With LDA, we obtain for Cd-doped layered hexagonal ZnO (25% of cation sites, layers held flat) (wz (0001) in-plane lattice, ε∥ = +1%, 1 SQS, Zn₃₆Cd₁₂O₄₈) (remark: not checked against measurements) an a-axis lattice constant of 3.311 Å and a lattice constant c of 4.844 Å.

With HSE06, we obtain for polar orthorhombic (Pca21) HfO2 with Mg on 3.12% of the cation sites, compensating vacancies on 1.56% of the O sites and uncompensated vacancies on 1.56% of the O sites (stress-free, one quasi-random Hf31MgO62 cell) (remark: not checked against measurements) an a-axis lattice constant of 5.233 Å, a b-axis lattice parameter of 5.028 Å and a lattice constant c of 5.065 Å.

Calculations on rock salt ZnO with Li on 25% of the cation sites and Al on 25% of the cation sites (stress-free, one quasi-random Zn24Li12Al12O48 cell) with r²SCAN (remark: not checked against measurements) yield an a-axis lattice constant of 4.155 Å.

With r²SCAN+rVV10, we obtain for zinc blende ZnO doped with Ge on 2.08% of cation sites, charge-compensated by cation vacancies on 2.08% of cation sites (relaxed lattice parameters and positions (zero stress), one Zn₄₆GeO₄₈ SQS, no configurational averaging) (remark: not checked against measurements) an a-axis lattice constant of 4.539 Å.

Calculations on Li+Si co-substituted AlN in the zinc blende structure (cation site fractions: Li 8.33%, Si 16.7%) (relaxed lattice parameters and positions (zero stress), one Al₃₆Si₈Li₄N₄₈ SQS, no configurational averaging) with r²SCAN+rVV10 (remark: not checked against measurements) yield an a-axis lattice constant of 4.340 Å.

With HSE06, we obtain for polar orthorhombic (Pca21) Hf₀.₇₅Zr₀.₂₅O₂ with Ti on 3.12% of the cation sites (relaxed lattice parameters and positions (zero stress), one Hf₂₃Zr₈TiO₆₄ SQS, no configurational averaging) (remark: not checked against measurements) an a-axis lattice constant of 5.251 Å, a b-axis lattice parameter of 5.030 Å and a lattice constant c of 5.061 Å.

Calculations on perovskite SrHfO₃ with 2 substitutional Na_Sr and 1 V_O in 8 formula units (lowest in energy of the configurations tested, no applied stress, space group Pm, referred to pseudocubic axes a ≤ b ≤ c) with GGA-PBEsol (remark: not checked against measurements) yield an a-axis lattice constant of 4.042 Å, a unit cell parameter b of 4.059 Å, a lattice parameter c of 4.084 Å, a volume per f.u. of 67.00 Å³, a mean octahedron–anion–octahedron bond angle of 156.5 ° and a largest absolute difference between a cell angle and 90° of 0.5 °.

Calculations on Ca+Sn co-substituted AlN in the zinc blende structure (cation site fractions: Ca 8.33%, Sn 8.33%) (relaxed lattice parameters and positions (zero stress), one Al₄₀Ca₄Sn₄N₄₈ SQS, no configurational averaging) with r²SCAN (remark: not checked against measurements) yield an a-axis lattice constant of 4.485 Å.

With r²SCAN, we obtain for (Hf, C)-codoped Al₀.₆₇Sc₀.₃₃N in the layered hexagonal structure (buckling fixed at zero, 8.33% cation and 8.33% anion substitution, respectively) (relaxed lattice parameters and positions (zero stress), one Al₂₈Sc₁₆Hf₄C₄N₄₄ SQS, no configurational averaging) (remark: not checked against measurements) an a-axis lattice constant of 3.474 Å and a lattice constant c of 4.389 Å.

With GGA-PBEsol, we obtain for rutile TiO₂ with 2 Ti replaced by Y and 1 oxygen vacancy in a supercell of 8 formula units (most stable configuration found, (110)-oriented film coherently strained on RuO₂, Cm symmetry, ideal rutile axes with a ≤ b) (remark: not checked against measurements; the rutile cell may be better seen as another phase, as it has trigonal-prismatic sites; the rutile cell is partly reconstructed; for one orientation of the dopants; the film keeps a shear from its dopants' order) an a-axis lattice constant of 4.685 Å, a unit cell parameter b of 4.898 Å and a lattice parameter c of 3.100 Å.

With LDA, we obtain for La/Li-substituted CaTiO₃ in the perovskite structure (1 Ca-site La and 1 Ca-site Li per 8 f.u.) (lowest in energy of the configurations tested, no applied stress, space group Pm, referred to pseudocubic axes a ≤ b ≤ c) (remark: not checked against measurements) an a-axis lattice constant of 3.767 Å, a unit cell parameter b of 3.767 Å, a lattice parameter c of 3.793 Å and a volume per f.u. of 53.81 Å³.

With r²SCAN+rVV10, we obtain for layered hexagonal (held flat) AlN with Ca on 8.33% of the cation sites and Ti on 8.33% of the cation sites (clamped to the wurtzite phase's (0001) plane at -3% biaxial strain, one quasi-random Al40Ca4Ti4N48 cell) (remark: not checked against measurements) an a-axis lattice constant of 3.085 Å and a lattice constant c of 4.744 Å.